First-principles data

- Ca$_4$GeTe$_2$S$_3$ in C2, No. 5, uniaxial strain ε = -2.4% along [100]: TASK theoretical smallest direct gap 2.871 eV
- SnSi$_3$O$_8$ in Immm, No. 71, uniaxial strain ε = -1.5% along [100]: DFT (PBEsol) theoretical smallest direct gap 3.679 eV
- KSeO$_2$F in P2$_1$/m, No. 11: DFT (PBEsol) theoretical smallest direct gap 3.226 eV
- Cs$_2$Ca$_2$PAs in P4mm, No. 99: HSE06 hybrid DFT theoretical smallest direct gap 2.491 eV, Hill shear modulus 12.13 GPa, VRH-averaged elastic modulus E 30.79 GPa, elastic modulus C$_{11}$ 48.85 GPa, elastic modulus C$_{12}$ 7.08 GPa, elastic modulus C$_{13}$ 14.22 GPa
- InSbSeTe$_2$ in R3m, No. 160, at 2 GPa: HSE06+D3(BJ) theoretical smallest direct gap 0.392 eV, median photon energy hν for optical transitions 2.399 eV
- MgHg2Pb2Te5 in Imm2: HSE06 hybrid DFT theoretical smallest direct gap 1.245 eV
- Ga$_5$AlAs$_4$Sb$_2$ in P3m1, No. 156: MN12-SX theoretical smallest direct gap 0.331 eV
- Al6P3AsSb2 in P3m1: DFT (PBEsol) theoretical smallest direct gap 0.521 eV
- LaScOSe$_2$ in P4/nmm, No. 129, constrained to the LaInOSe$_2$ lattice: PBE0 theoretical smallest direct gap 1.748 eV
- Bi2Si2O7 in C2/m, +1% biaxial strain in the (001) plane, other dimensions held: DFT-LDA theoretical smallest direct gap 2.298 eV
- NaS in Cmce, No. 64: vdW-DF-cx theoretical smallest direct gap 1.957 eV
- gahnite (ZnAl$_2$O$_4$), uniaxial strain ε = -1% along [110]: DD-r2SCANH theoretical smallest direct gap 7.522 eV
- Si2GeC3 in Cm, -0.8% biaxial strain in the (100) plane: HSE06 hybrid DFT theoretical smallest direct gap 2.533 eV
- CdSbO2F in P21/m, +2% uniaxial strain along [010]: HSE06+D3 theoretical smallest direct gap 3.230 eV, m$_h$* (harmonic average over directions) 0.856 m₀, strain energy 1.974 meV atom⁻¹, axial stress under uniaxial loading (tensile positive) 2.004 GPa
- HgCN2 in P21/c, -0.5% biaxial strain in the (001) plane: DD-r2SCANH theoretical smallest direct gap 3.827 eV, median photon energy hν for optical transitions 8.451 eV
- Sc$_2$In$_2$As$_3$F$_3$ in C2, No. 5, constrained to the Sc$_2$In$_2$P$_3$F$_3$ lattice: evGW0@r2SCAN theoretical smallest direct gap 0.854 eV, median photon energy hν for optical transitions 3.647 eV